First-principles data

| formula | symmetry | theory | remark | result |
|---|---|---|---|---|
| amorphous SiO2/HfO2 stack with an oxide layer whose cations are 75% titanium and 25% barium | - | r2SCAN | a learned potential made the glass | Vth shift -0.493 V; extra thickness 2.57 Å; energy difference ΔE per cation relative to the parent oxide crystal -0.462 eV |
| Mg3Ca/a-HfO2 interface | - | r2SCAN with HSE06 band edges | a learned potential made the glass; doubtful | Schottky barrier to the valence band 4.60 eV |
| SrF2(110) (Fm-3m)/BaZrO3(110) (Pm-3m) interface | - | r2SCAN+rVV10 with HSE06 band edges | - | valence band offset Ev(film) − Ev(substrate) -4.79 eV; conduction band offset Ec(film) − Ec(substrate) -0.401 eV |
| Im-3m Fe(111) on R-3m CdCl2(0001) | - | r2SCAN+rVV10 | this method failed a lab check: work of separation | separation work 0.574 J/m2 |
| Pnma Sb2Se3(100) on Pnma YCuS2(100) | - | r2SCAN+rVV10 | - | separation work 0.270 J/m2; minimum interfacial distance 2.93 Å; dipole-induced potential shift at the interface -0.372 eV |
| Cu2CaO4 | I41/a | r2SCAN+U | - | bulk modulus K 131 GPa |
| NaF(100) (Fm-3m) contacted by TiN(100) (Fm-3m), lattice match 2 | - | r2SCAN+rVV10 with HSE06 band edges | this method failed a lab check: a barrier's change between two metals on one substrate | Schottky barrier to the conduction band 2.47 eV; Schottky barrier to the valence band 6.37 eV |
| zeta-Ta4C3 | R-3m | r2SCAN | - | V/N 12.3 Å³ per atom |
| Rh(100) (Fm-3m)/LuS(100) (Fm-3m) | - | r2SCAN+rVV10 | - | separation work 3.71 J/m2; minimum interfacial distance 2.87 Å; work function of the film minus that of the substrate 2.78 eV |
| Co(0001) (P63/mmc)/V2O5(001) (P21/m) | - | r2SCAN+rVV10 | this method failed a lab check: work of separation | separation work 1.66 J/m2 |
| HfS3/MoO3 vdW heterojunction | - | r2SCAN+rVV10 with HSE06 band edges | unreliable, as it has next to no gap; this method failed a lab check: barrier for holes | valence band offset Ev(bottom layer) − Ev(top layer) -2.44 eV |
| P-4m2 InGaAs2(100) [zincblende (110)] on Pmc21 ScAlN2(010) [wurtzite (10-10)] | - | r2SCAN+rVV10 | - | separation work 1.30 J/m2; minimum interfacial distance 2.19 Å; dipole-induced potential shift at the interface 2.20 eV |